Simulation summary

RPBE//rev-vdW-DF2 gives Ru–ring bond cleavage in adsorbed Ru(cyclo[C(CHCH3)CHCHCHCHCH]) on Ru(0001), giving Ru* and cyclo[C(CHCH3)CHCHCHCHCH]* (remark: this method puts whole depositions too far uphill) a reaction energy (each species adsorbed separately) of -0.41 eV.